r2SCAN meta-GGA gives AlIr$_2$O$_6$ (10$\bar{1}$) (C2/m, no. 12) a γ$_{surf}$ of 1.64 J/m².